Simulation summary

a-InGaZnO4 at a low density of 4.75 g/cm³, In atom (bonded to 5 O and 1 H; to 5 O without the defect; 2.04 Å from the defect) at an O vacancy holding one H (charge -1; as H on metal; the missing O was bonded to 2 In and 1 Ga; nearest metals Ga at 1.9 Å, In at 2.0 Å, In at 2.2 Å, Zn at 3.3 Å and Zn at 3.4 Å) by LAK on r²SCAN geometries (remark: such values missed their lab check, which had only other elements; a learned potential made the glass; the structure isn't a minimum in HSE06; metals trap two of the electrons, and in HSE06 such forms are almost never as stable as charge +1; the sign means little, as η is near 1) => ¹¹⁵In C_Q 175 MHz